DFT results

crystal & system & method & remark & mean length of the bonds involved in the stretch [Å] \\
\hline
α-cristobalite SiO2(101) with 4.9 single silanols per nm² & band of the Si-O stretch of OH bonded to Si (mixed with the bend of OH bonded to Si; motion of the slab's own bonds; the lower in wavenumber of 2 such; 3 modes per cell) at the reacting site after the step O-MoOCl3* + H → O-MoOCl2* + HCl (earlier: MoOCl4 binds at O-H and loses Cl as HCl), 1.6 nm² cell & rev-vdW-DF2 & the product may have lower forms & 1.642 \\